We ran PBE on the (10-10) surface of wurtzite InP in P63mc (10.9 Å film) and found that its valence band maximum below the vacuum level is 5.16 eV. As measured, InP (F-43m) has an ionisation energy of 5.7 eV (photoemission threshold).
We ran r²SCAN on the (11$\bar{2}$0) α-CuGaO$_2$ surface (7.4 Å thick) and found that its valence band maximum below the vacuum level is 4.68 eV.
When a two-dimensional structure of BiSb$_3$Te$_6$ in No. 8 (1 layer thick) is calculated with PBE+D3(BJ), the valence band maximum below the vacuum level is 5.02 eV.
When a two-dimensional structure of ordered Sn$_{0.5}$Ge$_{0.5}$S$_2$ in No. 88 (2-layer) is calculated with r2SCAN+D3(BJ), the valence band maximum below the vacuum level is 6.10 eV.
When neutral selenium on the tellurium site (site 3 of 8) in a sheet of Bi$_5$SbSeTe$_8$ (30-atom simulation cell) is calculated with HSEsol, the valence band maximum below the vacuum level is 5.72 eV.
When a two-dimensional structure of Janus PtSSe in No. 156 (1 layer thick) is calculated with LDA (remark: doubtful), the valence band maximum below the vacuum level is 6.52 eV.
We ran PBE on the (11-20) surface of Al2CS in R3m (6.9 Å film) and found that its valence band maximum below the vacuum level is 4.85 eV.
When the (0 1 0) ordered In$_{0.5}$Al$_{0.5}$N surface in No. 26 (17.4 Å thick) is calculated with PBE, the valence band maximum below the vacuum level is 5.06 eV.
When the (0001) beta-Si$_3$N$_4$ surface (7.3 Å thick) is calculated with HSE06@PBE, the valence band maximum below the vacuum level is 6.68 eV.
We ran PBEsol on the (1 1 0) rutile SnO$_2$ surface in No. 136 (6.8 Å thick) and found that its valence band maximum below the vacuum level is 7.78 eV. Experimentally, SnO2 (P42/mnm) has an ionisation energy of 8.6 eV.
When the (0 1 0) monoclinic Li$_2$ZrO$_3$ surface in No. 15 (13.6 Å thick) is calculated with r²SCAN, the valence band maximum below the vacuum level is 5.61 eV.
When the (1 0 0) ordered K$_{0.4}$Na$_{0.6}$Cl surface in No. 139 (8.4 Å thick) is calculated with PBEsol, the valence band maximum below the vacuum level is 6.04 eV.